Crystal	Case	Functional	Remark	Lowest-formation-energy charge state, EF at VBM of β-Ga2O3 [e]	Favoured charge state q at EF = E_CBM of β-Ga2O3 [e]
missing O atom near the interface of noncrystalline SiO2 with the β-Ga2O3(-201) surface	1.7 Å into β-Ga2O3 from interface 1, site bonded to 3 Ga	TASK	one site in one model; shallow levels aren't counted; a nearby site is lower; a lower state of another sort isn't counted	2	0.00